We ran PBEsol on lanthanum manganese silicide (LaMnSi2) [P4/mmm] and found that its density of states within about 0.2 eV of the Fermi level is 0.806 states/eV per atom and its mean Fermi velocity is 2.943 10⁵ m/s.